Computed values

We ran r2SCAN+rVV10 on CaY$_2$Te$_4$ [R$\bar{3}$m] (element: Te) and found that its energy of a vacancy of Te in a face is 3.71 eV.